aqueous acid attack by H$_3$O⁺ on cluster-modeled MoO$_3$ (MoO$_2$(OH)-OMoO$_2$OH) with hydrolytic Mo-O bond rupture (hydrolysis reaction, 2 additional explicit waters, etchant concentration 1 mol/L) was studied in ωB97M-V/C-PCM//B3LYP-D4 (remark: this method missed its lab check; the change with temperature is unreliable; the metal has fewer neighbors than in many solids, so may react far more easily than its film; the metal may hold too few waters; ωB97M-V's barriers on metals are below measured ones; forms with a further bridge, which can be much lower, were left out), where its common logarithm of the transition-state theory (TST) rate per bond per second in 1 molar etchant at 80 °C equals 6.5 and its common logarithm of the transition-state theory (TST) rate per bond per second in 1 molar etchant at 160 °C equals 6.0.

aqueous-phase scission of the germanium–silicon bond in GeH$_2$(SiH$_3$)-SiH$_3$ (a molecular model for SiGe) by the HF$_2$⁻ ion (explicit solvation by 2 extra waters, 1 molar etchant, direct channel, not via an adduct) was studied in LC-ωPBE-D3(BJ)/SMD//B3LYP-D4 (remark: this method missed its lab check; the change with temperature is unreliable; ωB97M-V's barriers for Ge and SiGe are far above those from measured etch rates), where its common logarithm of the transition-state theory (TST) rate per bond per second in 1 molar etchant at 80 °C equals -13.2.

Within r2SCAN-D4/SMD//B3LYP-D4, Si–O bond cleavage in the low-k organosilicate cluster model Si(CH$_3$)(OH)$_2$–OSi(OH)$_3$ by F⁻ with NH$_4$⁺ in aqueous solution (3 more waters included explicitly, 1 mol dm⁻³ etchant with its components already associated, proceeds associatively) (remark: this method missed its lab check; the change with temperature is unreliable) is found to have a decadic logarithm of the Eyring–Polanyi rate per bond in s⁻¹ at 80 °C with the pre-formed etchant complex at 1 mol dm⁻³ of 3.5.

the aqueous oxidation of the Ga-P bond of Ga(OH)2(H2O)-PH2 (a cluster model of GaP) by HO2⁻ (3 further explicit waters, etchant at 1 mol/L, multistep oxidation) was studied in ωB97M-V/SMD//B3LYP-D4 (remark: this method missed its lab check; the change with temperature is unreliable; probably too high, as this functional overestimates saddles with a long O-O bond; the metal has fewer neighbors than in many solids, so may react far more easily than its film; the metal may hold too few waters; ωB97M-V's barriers on metals are below measured ones), where its common logarithm of the transition-state theory (TST) rate per bond per second in 1 molar etchant at 80 °C equals -3.5.

Within PBE0-D3(BJ)/SMD//B3LYP-D4, the aqueous cleavage of the Si-O bond of Si(C(CH3)3)(OH)2-OSiH3 (a cluster model of a low-k film or a silane's monolayer) by HF2⁻ (3 further explicit waters, etchant at 1 mol/L, associative path) (remark: this method missed its lab check; the change with temperature is unreliable) is found to have a common logarithm of the transition-state theory (TST) rate per bond per second in 1 molar etchant at 80 °C of -0.4.

Within DLPNO-CCSD(T)/CBS//B3LYP-D4 plus ωB97M-V/SMD solvation, the aqueous cleavage of the Si-O bond of Si(OSiH3)2F-OSiH3 (a cluster model of SiO2) by acid hydrolysis with H3O⁺ (3 further explicit waters, etchant at 1 mol/L, associative path) (remark: this method missed its lab check; probably too high, as the hydronium must stay beside the bond) is found to have a common logarithm of the transition-state theory (TST) rate per bond per second in 1 molar etchant at 25 °C of -5.4.

the aqueous cleavage of the Si-Si bond of Si(SiH3)F2-SiH3 (a cluster model of silicon) by F⁻ (1 further explicit water, etchant at 1 mol/L, associative path) was studied in r2SCAN-D4/SMD//B3LYP-D4 (remark: this method missed its lab check; the change with temperature is unreliable; rough, as its top isn't a saddle; with so few waters the barrier may be far off), where its common logarithm of the transition-state theory (TST) rate per bond per second in 1 molar etchant at 80 °C equals 3.3.

Within LC-ωPBE-D3(BJ)/SMD//B3LYP-D4, the aqueous cleavage of the Ge-O bond of GeH(GeH3)2-OH (a cluster model of germanium) by F⁻ (associative pathway, 3 additional explicit waters, etchant concentration 1 mol/L) (remark: this method missed its lab check; the change with temperature is unreliable) is found to have a common logarithm of the transition-state theory (TST) rate per bond per second in 1 molar etchant at 80 °C of -2.2.

the aqueous cleavage of the Zn-O bond of Zn(OH)(H2O)2-OZn(OH)(H2O)2 (a cluster model of an oxide of In, Ga, Zn or Sn, such as IGZO or ITO) by two HF (3 extra explicit H2O, [preassociated etchant] = 1 M, via initial coordination of the entering group to the metal) was studied in LC-ωPBE-D3(BJ)/SMD//B3LYP-D4 (remark: this method missed its lab check; the change with temperature is unreliable; the metal has fewer neighbors than in many solids, so may react far more easily than its film; the metal may hold too few waters; ωB97M-V's barriers on metals are below measured ones; forms with a further bridge, which can be much lower, were left out), where its decadic logarithm of the Eyring–Polanyi rate per bond in s⁻¹ at 80 °C with the pre-formed etchant complex at 1 mol dm⁻³ equals 6.5.

aqueous acid attack by H$_3$O⁺ on cluster-modeled InN (InF$_2$(H$_2$O)-NHIn(OH)$_2$(H$_2$O)) with hydrolytic In-N bond rupture (hydrolysis reaction, 3 additional explicit waters, etchant concentration 1 mol/L) was studied in LC-ωPBE-D3(BJ)/SMD//B3LYP-D4 (remark: this method missed its lab check; the change with temperature is unreliable; the metal has fewer neighbors than in many solids, so may react far more easily than its film; the metal may hold too few waters; ωB97M-V's barriers on metals are below measured ones; forms with a further bridge, which can be much lower, were left out), where its common logarithm of the transition-state theory (TST) rate per bond per second in 1 molar etchant at 80 °C equals 1.4 and its common logarithm of the transition-state theory (TST) rate per bond per second in 1 molar etchant at 160 °C equals 3.6.

Within PBE0-D3(BJ)/SMD//B3LYP-D4, aqueous acid attack by H$_3$O⁺ on cluster-modeled InN (In(OH)$_2$(H$_2$O)-NH$_2$) with hydrolytic In-N bond rupture (hydrolysis reaction, 3 additional explicit waters, etchant concentration 1 mol/L) (remark: this method missed its lab check; the change with temperature is unreliable; the metal has fewer neighbors than in many solids, so may react far more easily than its film; the metal may hold too few waters; ωB97M-V's barriers on metals are below measured ones) is found to have a common logarithm of the transition-state theory (TST) rate per bond per second in 1 molar etchant at 80 °C of 4.6 and a common logarithm of the transition-state theory (TST) rate per bond per second in 1 molar etchant at 160 °C of 6.2.

Within r2SCAN-D4/SMD//B3LYP-D4, Ge–H bond rupture in aqueous medium with F⁻ as the etching species (SiGe represented by the cluster Ge(GeH$_3$)(SiH$_3$)$_2$–H) (explicit solvation by 3 extra waters, 1 molar etchant, direct channel, not via an adduct) (remark: this method missed its lab check; the change with temperature is unreliable; ωB97M-V's barriers for Ge and SiGe are far above those from measured etch rates) is found to have a common logarithm of the transition-state theory (TST) rate per bond per second in 1 molar etchant at 80 °C of -13.7.

Within LC-ωPBE-D3(BJ)/SMD//B3LYP-D4, the aqueous cleavage of the Si-O bond of Si(OH)3-OAs(OH)2 (a cluster model of arsenic-doped oxide) by HF with HCl (3 more waters included explicitly, 1 mol dm⁻³ etchant with its components already associated, proceeds associatively) (remark: this method missed its lab check; the change with temperature is unreliable) is found to have a decadic logarithm of the Eyring–Polanyi rate per bond in s⁻¹ at 80 °C with the pre-formed etchant complex at 1 mol dm⁻³ of 4.5.

the Si(SiH$_3$)(OH)$_2$-SiH$_3$ + ClO⁻ reaction in water (Si–Si bond oxidation, silicon cluster model) (oxidation by a one-step mechanism, 1 mol dm⁻³ etchant, 3 explicit water molecules added) was studied in ωB97M-V/C-PCM//B3LYP-D4 (remark: this method missed its lab check; the change with temperature is unreliable; only the oxidant's O transfer was searched, and its Cl transfer may be much faster), where its common logarithm of the transition-state theory (TST) rate per bond per second in 1 molar etchant at 80 °C equals 5.7.

the aqueous cleavage of the Si-B bond of SiH2(OH)-BH3⁻ (a cluster model of boron-doped silicon) by acid hydrolysis with H3O⁺ (explicit solvation by 3 extra waters, 1 molar etchant, direct channel, not via an adduct) was studied in r2SCAN-D4/SMD//B3LYP-D4 (remark: this method missed its lab check; the change with temperature is unreliable; probably too high, as the hydronium must stay beside the bond), where its common logarithm of the transition-state theory (TST) rate per bond per second in 1 molar etchant at 80 °C equals 2.6 and its common logarithm of the transition-state theory (TST) rate per bond per second in 1 molar etchant at 160 °C equals 2.9.

Within LC-ωPBE-D3(BJ)/SMD//B3LYP-D4, the aqueous oxidation of the Si-Si bond of SiF-Si at a corner of a ten-atom cage cut from silicon and capped with H, as on a (111) face (a cluster model of silicon) by H2O2 with F⁻ (3 extra waters included explicitly, relative to the preassociated etchant at 1 M, multistep oxidation path) (remark: this method missed its lab check; the change with temperature is unreliable) is found to have a decadic logarithm of the Eyring–Polanyi rate per bond in s⁻¹ at 80 °C with the pre-formed etchant complex at 1 mol dm⁻³ of -1.8.